First-principles data

At the PBEsol on rescaled r2SCAN geometries level, Cl bound to the Nb vacancy in NbN [P-6m2] (remark: not checked against measurements; the small cell strains the interstitial, raising its energy) shows a log10 of the vacancies per host atom needed to trap half of the Cl (100 °C) of -68.9, a log10 of the vacancies per host atom needed to trap half of the Cl (400 °C) of -38.4 and a log10 of the vacancies per host atom needed to trap half of the Cl (800 °C) of -24.3.
At the r²SCAN level, Cl bound to the Si vacancy in WSi2 [I4/mmm] (remark: not checked against measurements) shows a log10 of the vacancies per host atom needed to trap half of the Cl (100 °C) of -90.4, a log10 of the vacancies per host atom needed to trap half of the Cl (400 °C) of -50.3 and a log10 of the vacancies per host atom needed to trap half of the Cl (800 °C) of -31.7.
At the PBEsol on rescaled r2SCAN geometries level, Cl bound to the Nb vacancy in Nb2N [P-31m] (remark: not checked against measurements; the lowest interstitial has a host atom off its site, which may take a high barrier to reach; in the undisturbed crystal it would dissolve less, bind to vacancies more strongly and perhaps move faster) shows a log10 of the vacancies per host atom needed to trap half of the Cl (100 °C) of -49.2, a log10 of the vacancies per host atom needed to trap half of the Cl (400 °C) of -27.5 and a log10 of the vacancies per host atom needed to trap half of the Cl (800 °C) of -17.4.
According to r2SCAN+rVV10 on rescaled r2SCAN geometries, Cl bound to the Ti vacancy in TiC [Fm-3m] (remark: not checked against measurements; the lowest interstitial has a host atom off its site, which may take a high barrier to reach; the lone vacancy reconstructs, with host C displaced off the lattice sites) has a log10 of the vacancies per host atom needed to trap half of the Cl (100 °C) of -58.2, a log10 of the vacancies per host atom needed to trap half of the Cl (400 °C) of -31.8 and a log10 of the vacancies per host atom needed to trap half of the Cl (800 °C) of -19.5.